Calculated properties

We ran r2SCAN on Ca2MnN2 [C2/m, no. 12] and found that its bandgap pressure coefficient α_P is 30.8 meV/GPa, its calculated slope of E_g versus the natural logarithm of volume is -2.59 eV, its calculated derivative of the smallest direct gap with respect to ln V is -2.59 eV, its relative change in magnetic moment per unit volumetric strain, (dM/M)/(dV/V) is 0.97 and its bulk modulus (K) is 84.1 GPa.